Computed values

transition-state theory on RPBE//r²SCAN+rVV10 run on rebonded SB steps on clean Si(001)-(2×1), reaction Si3H8(g) → SiH(SiH3)2* + H* (dissociative adsorption) at the two atoms of the upper terrace's last dimer (bare Si and bare Si), 4.73 nm² surface cell (remark: r2SCAN+rVV10 missed its lab check on barriers; the steps were kept buckled, though a level form with spins is lower in some methods) finished: lg(r/s⁻¹) per free surface site, gas → TS, 1 Torr, 400 °C = -1.3, lg(r/s⁻¹) per free surface site, gas → TS, 1 Torr, 600 °C = -0.8, lg(r/s⁻¹) per free surface site, gas → TS, 1 Torr, 800 °C = -0.4, lg(r/s⁻¹) per free surface site, gas → TS, 1 Torr, 1000 °C = -0.2
transition-state theory on HSE06-D3(BJ)//r²SCAN+rVV10 run on Si₀.₅Ge₀.₅(100)-(2×1):H (one H per dimer atom), etch step (*Ge)2(*SiH)Ge(OH) + H2O(g) → (*Ge)(*SiH)Ge(OH)2 + *GeH (H2O breaking the Ge-Ge back bond), 1.22 nm² surface cell (remark: r2SCAN+rVV10 missed its lab check on barriers; one random arrangement of the alloy) finished: common logarithm of the rate in s⁻¹ per empty site for crossing the barrier from the gas at 1 Torr and 25 °C = -19.3, common logarithm of the rate in s⁻¹ per empty site for crossing the barrier from the gas at 1 Torr and 250 °C = -10.4, common logarithm of the rate in s⁻¹ per empty site for crossing the barrier from the gas at 1 Torr and 600 °C = -5.5, log10 of the rate constant in s⁻¹ for reaction from the adsorbed state at 25 °C = -16.6, log10 of the rate constant in s⁻¹ for reaction from the adsorbed state at 250 °C = -4.9, log10 of the rate constant in s⁻¹ for reaction from the adsorbed state at 600 °C = 1.4